DFT (PBEsol) run on interphase-boundary diffusion of Zn along the coincidence-matched Cu(111)/Ti(0001) interface, matched at 4:3 surface cells, rotated by 30°, Ti strained by -0.6% and -0.6% (remark: the same calculation in r2SCAN missed its lab check; an idealized interface) finished: diffusion activation energy along [1̄01], including any defect formation = 1.51 eV, diffusion activation energy along [12̄1], including any defect formation = 1.51 eV
RPBE run on W diffusion in bulk fcc Ir (remark: the same calculation in r2SCAN missed its lab check) finished: Q (formation + migration) = 4.58 eV
DFT (PBEsol) run on W diffusion along the Σ7 (321)[-111] symmetric tilt grain boundary in fcc Rh (remark: the same calculation in r2SCAN missed its lab check) finished: diffusion activation energy along [1̄11], including any defect formation = 2.21 eV, diffusion activation energy along [14̄5], including any defect formation = 2.21 eV, activation energy in the easiest direction minus the bulk value = -2.23 eV, effective boundary activation energy with segregation, Q_gb + E_seg, minus the bulk activation energy (lowest-Q direction) = -2.26 eV
DFT (PBEsol) run on Zr diffusion in bulk hcp Ru (remark: the same calculation in r2SCAN missed its lab check) finished: Q (formation + migration) = 5.02 eV
DFT (r2SCAN) run on O diffusion along the bcc W Σ3[11̄0](111) STGB (remark: this method missed its lab check) finished: diffusion activation energy along [11̄0], including any defect formation = 1.56 eV, diffusion activation energy along [112̄], including any defect formation = 1.56 eV, activation energy in the easiest direction minus the bulk value = 1.39 eV, effective boundary activation energy with segregation, Q_gb + E_seg, minus the bulk activation energy (lowest-Q direction) = -2.39 eV
RPBE run on aluminum diffusion along the Σ=5 (001) twist boundary of face-centred cubic Cu (remark: the same calculation in r2SCAN missed its lab check) finished: diffusion activation energy along [310], including any defect formation = 0.78 eV
DFT (r2SCAN) run on F diffusion along the bcc Mo Σ3[11̄0](112) STGB (remark: this method missed its lab check) finished: diffusion activation energy along [11̄0], including any defect formation = 0.86 eV, diffusion activation energy along [111̄], including any defect formation = 1.01 eV, activation energy in the easiest direction minus the bulk value = 0.29 eV, effective boundary activation energy with segregation, Q_gb + E_seg, minus the bulk activation energy (lowest-Q direction) = -0.69 eV
DFT (PBEsol) run on interfacial diffusion of Ta along the Ti-terminated Rh(111)–TiN(111) coincidence boundary, matched at 16:13 surface cells, rotated by 13.9°, TiN strained by -0.4% and -0.4% (remark: the same calculation in r2SCAN missed its lab check; an idealized interface; metastable, as the host can rebuild around the defect) finished: diffusion activation energy along [1̄01], including any defect formation = 3.55 eV, diffusion activation energy along [12̄1], including any defect formation = 3.55 eV, activation energy in the easiest direction minus the bulk value = -0.51 eV, effective boundary activation energy with segregation, Q_gb + E_seg, minus the bulk activation energy (lowest-Q direction) = -0.39 eV
RPBE run on B diffusion along the coincidence interface of Cu(111) with bcc Ta(110), matched at 14:10 surface cells, rotated by 10.2°, Ta strained by 3.1% and -2.7% (remark: the same calculation in r2SCAN missed its lab check; an idealized interface) finished: diffusion activation energy along [1̄01], including any defect formation = 1.29 eV, diffusion activation energy along [12̄1], including any defect formation = 1.29 eV, activation energy in the easiest direction minus the bulk value = 0.41 eV, effective boundary activation energy with segregation, Q_gb + E_seg, minus the bulk activation energy (lowest-Q direction) = -1.39 eV
DFT (PBEsol) run on P diffusion along the Rh(111)/N-terminated WC-type TaN(0001) coincidence interface, matched at 16:13 surface cells, rotated by 13.9°, TaN strained by 1.5% and 1.5% (remark: the same calculation in r2SCAN missed its lab check; an idealized interface) finished: diffusion activation energy along [1̄01], including any defect formation = 1.69 eV, diffusion activation energy along [12̄1], including any defect formation = 1.69 eV, activation energy in the easiest direction minus the bulk value = -0.82 eV, effective boundary activation energy with segregation, Q_gb + E_seg, minus the bulk activation energy (lowest-Q direction) = -1.42 eV
DFT (PBEsol) run on Ti diffusion along the Σ19 (331)[1-10] symmetric tilt grain boundary in fcc Al (remark: the same calculation in r2SCAN missed its lab check) finished: diffusion activation energy along [11̄0], including any defect formation = 1.15 eV, diffusion activation energy along [116̄], including any defect formation = 1.53 eV, activation energy in the easiest direction minus the bulk value = -1.11 eV, effective boundary activation energy with segregation, Q_gb + E_seg, minus the bulk activation energy (lowest-Q direction) = -1.15 eV
DFT (r2SCAN) run on grain boundary diffusion of O in bcc Nb along the Σ5(210)[001] symmetric tilt boundary (remark: this method missed its lab check) finished: diffusion activation energy along [001], including any defect formation = 1.09 eV, diffusion activation energy along [12̄0], including any defect formation = 1.54 eV, activation energy in the easiest direction minus the bulk value = -0.01 eV, effective boundary activation energy with segregation, Q_gb + E_seg, minus the bulk activation energy (lowest-Q direction) = -0.35 eV